| crystal | symmetry | system | theory | result |
|---|---|---|---|---|
| Re2W2S3Te5 | P3m1, #156 | - | vdW-DF-cx | average DOS within approximately ±0.4 eV of the Fermi level 0.441 states/eV per atom; spin polarization near the Fermi level 4.40 %; maximum site-projected spin moment 0.221 μB |
| In8IrCu3 | Pm-3m, #221 | under 3 GPa | HISS | calculated bandgap 0.00 eV |